First-principles data

With r2SCAN+rVV10, we obtain for the 193Ir Mössbauer effect in SrCaIrSi (R3m) an Ir isomer shift relative to Ir metal of 1.37 mm/s.